First-principles data

We ran harmonic transition-state theory on optB88-vdW//rev-vdW-DF2 on the reaction Ru(chd)(CO)3* → Ru(cyclo[CH2CHCHCHCHCH])(CO)3* + H* on Ru(0001) precovered with 7.5 H per nm² (1.59 nm² cell, chd: 1,3-cyclohexadiene) (remark: the same calculation in rev-vdW-DF2 missed its lab check on clean surfaces' barriers; may be too fast, as any rise to the separated fragments isn't counted) and found that its 200 °C forward rate constant, log10(k/s⁻¹) is 9.3, its 300 °C forward rate constant, log10(k/s⁻¹) is 10.2, its 400 °C forward rate constant, log10(k/s⁻¹) is 10.9 and its log10 γ (reaction probability per gas-phase collision with the surface, no blocking by the layer, 300 °C) is 0.0.
We ran scalar-relativistic r2SCAN on the P–Sb pair (neutral atoms, isolated) (lowest-energy electronic state found) (remark: the basis may hold a barely bound electron too tightly) and found that its energy spacing of the two most stable electronic configurations identified at an interatomic distance of 0.4 Å is 0.62 eV.
We ran DFT-PBEsol on t-ZrO₂:Ca (P42/nmc) with 6.25% Ca on the cation sublattice and 3.12% charge-compensating V_O on the O sublattice (polar-phase (111) in-plane lattice, ε∥ = +2%, this phase in its lowest-energy epitaxial orientation, single quasirandom Zr₃₀Ca₂O₆₂ supercell) (remark: not checked against measurements; the tetragonal cell is distorted, and is tetragonal only on average) and found that its shortest pseudocubic lattice parameter is 5.130 angstrom, its median of the three pseudocubic lattice parameters is 5.148 angstrom and its largest pseudocubic lattice parameter is 5.174 angstrom.
When polar orthorhombic (Pca21) ZrO2 with Ca on 3.12% of the cation sites and compensating vacancies on 1.56% of the O sites (clamped to the polar phase's (111) plane at -2% biaxial strain, in its own lowest orientation, one quasi-random Zr31CaO63 cell) is calculated with r2SCAN+rVV10, the crystal volume per cation-sublattice site is 33.33 Å3 and the in-plane film stress, averaged over the two in-plane directions (tensile > 0) is -7.7 GPa.
We ran DFT (r2SCAN) on an O atom (bonded to 2 In and 1 Ga; 3.88 Å from the defect) at interstitial H (charge -1; as H on metal; nearest metals Zn at 1.7 Å, Zn at 1.7 Å, Ga at 3.3 Å, Zn at 3.5 Å and In at 3.7 Å) in low-density a-InGaZnO₄ (ρ = 5.53 g/cm³) (remark: not checked against measurements; a learned potential made the glass; usually not the lowest form at this charge; without the cell's charged background, about 0.2 eV higher per unit of positive charge; with the core hole its sign may differ) and found that its initial-state oxygen 1s core-electron binding energy minus its mean value in the film without defects is -0.25 eV and its initial-state O 1s core-level binding energy shift relative to the same atom in the defect-free structure is -0.20 eV.
When In single atom + V_Se(top) in free-standing 1T-HfSe₂ monolayer is calculated with HSE06+rVV10 on r2SCAN+rVV10 geometries (remark: not checked against measurements; assumes that the spin changes freely), the Eb(top→bottom) through the sheet, referenced to the landing site is 3.00 eV and the penetration barrier from below, relative to the landing site is 2.61 eV.
When Cu substituting for Al at the coincidence interface of Al-terminated θ-CuAl2(001) with Ti(0001) (1 antisite per 1.08 nm², 3:15 surface-cell coincidence, twist 15°, Ti strain 0.1% and -3.6%) is calculated with DFT-PBEsol (remark: the same calculation in r2SCAN missed its lab check; an idealized interface, with no sites tried inside the Ti; the partner has distorted; the interface was relaxed in a higher electronic state; the conductor would break within itself first), the change in work of separation per antisite atom after Rice and Wang, antisite on the Ti fracture surface, negative if embrittling is 0.61 eV.
We ran transition-state theory on HSE06-D3(BJ)//r2SCAN+rVV10 on the etch step *In + *PH2 + HF(g) → *In-F + PH3(g) (HF turning PH2 into PH3; once the site has reacted with 1 HF) on InP(100)-(2×2), ending in P dimers with one H each (simulation cell with a 1.39 nm² cross-section parallel to the surface) (remark: not checked against measurements; a spin crossing wasn't calculated; the products lie above the transition state) and found that its base-10 logarithm of the forward rate per unoccupied site in s⁻¹, from the gas at 1 Torr, 25 °C is 0.7, its base-10 logarithm of the forward rate per unoccupied site in s⁻¹, from the gas at 1 Torr, 250 °C is 1.4, its base-10 logarithm of the forward rate per unoccupied site in s⁻¹, from the gas at 1 Torr, 600 °C is 1.9, its log10 of the rate constant (s⁻¹) from the adsorbed state at 25 °C is 2.6, its log10 of the rate constant (s⁻¹) from the adsorbed state at 250 °C is 6.6 and its log10 of the rate constant (s⁻¹) from the adsorbed state at 600 °C is 8.7.
We ran ωB97M-V//ωB97X-D3(BJ) on gaseous SnCl3(NMe3) (name: trichloro(trimethylamine)tin) (remark: not checked against measurements) and found that its adiabatic ionization energy is 6.51 eV.
When t-ZrO₂:Ga (P42/nmc) with 6.25% Ga on the cation sublattice and 1.56% charge-compensating V_O on the O sublattice (polar-phase (111) in-plane lattice, ε∥ = +1%, this phase in its lowest-energy epitaxial orientation, single quasirandom Zr₃₀Ga₂O₆₃ supercell) is calculated with r2SCAN+rVV10, the mean Bader charge on Ga atoms is 1.98 e, the mean Bader charge on Zr atoms is 2.69 e and the mean Bader charge on O atoms is -1.34 e.
We ran rev-vdW-DF2 on N₂ adsorbed on the silicon-terminated (021) face of the C49 polymorph of TiSi₂ (a axis shortest, b axis longest) and found that its shortest interfacial N–Si bond, adsorbate N to surface Si is 1.89 angstrom, its shortest interfacial N–Ti bond, adsorbate N to surface Ti is 2.11 angstrom and its length of the N–N bond in the adsorbed state is 1.44 angstrom.
When L12 Al3Zr(111) under a thin melt-quenched Al2O3 layer (layer atom density 52 per nm², sample mean (N = 2), simulation cell area 116 Å²) is calculated with DFT (r2SCAN) (remark: a learned potential made the layer), the mean aluminum–aluminum bond length between added atoms and the underlying surface is 2.82 angstrom, the mean Al-O bond length between added atoms and substrate is 1.93 angstrom, the mean Zr-Al bond length between added atoms and substrate is 2.95 angstrom and the mean Zr-O bond length between added atoms and substrate is 2.35 angstrom.